First-principles data

* L21 InMnCu2: optB88-vdW net moment 0.92 μB per atom [observed: saturation moment per atom = 0.988 μB (Heusler, 0 K)]